With r2SCAN, we obtain for Sc4Re5Al3 [P-6m2] a calculated band gap of 0.00 eV.